First-principles data

Formula  Case  Method  Remark  ¹⁷O quadrupolar coupling constant C_Q [MHz]
amorphous In-Zn oxide (In:Zn = 1:5)  O atom (bonded to 2 In and 2 Zn; 3.88 Å from the defect) at an O vacancy with one H 4.0 Å away (charge -1; as H on metal; the missing O was bonded to 4 Zn; the metals nearest to the vacant site are In at 1.9 Å, Zn at 2.0 Å, Zn at 2.0 Å, Zn at 2.0 Å and In at 3.2 Å)  LAK on r2SCAN geometries  such values missed their lab check; a learned potential made the glass; it may ionize in a larger cell; metals trap two of the electrons, and in HSE06 such forms are almost never as stable as charge +1  -1.72